Simulation summary

According to GGA-PBEsol, the monoclinic Cr₃Te₄ (110) surface (3.7 Å thick film) has a net magnetic moment μ of 1.4 μ_B/atom.